First-principles data

At the MS1 level, Au₄Zn₅ (I4/mmm, No. 139) (remark: doubtful: it includes the strain energy of another functional's geometry) shows a formation energy of -0.19 eV per atom.